DFT results

HgZn4Se2Te3 (R3m) was studied in HSE06, where its calculated minimum vertical band gap equals 0.667 eV. tetragonal Ca4SnTe5 (I4/mmm) (under 3 GPa) was studied in PBEsol, where its average volume per atom equals 29.4 Å3/atom. Within PET-OMAD-S (machine-learned potential), RbMgCuTe2 (I-4m2) (+3% uniaxial strain along [110], other dimensions held) is found to have an E(ε) − E(0) of 3.279 meV/atom and a stress along the uniaxial loading direction (positive for tension) of 1.150 GPa. Within PBEsol+DMFT, B2 TiCo (Pm-3m) is found to have a calculated band gap of 0.00 eV. When TiCo (Pm-3m) is measured, the band gap is 0 eV (a metal, no gap).